Calculated properties

1. ordered Hf0.5Zr0.5O2 (Pm): DFT (r2SCAN) bulk modulus 237 GPa
2. Be3Mg2S4Se (Imm2): PET-OMAD-S (machine-learned potential) bulk modulus 73 GPa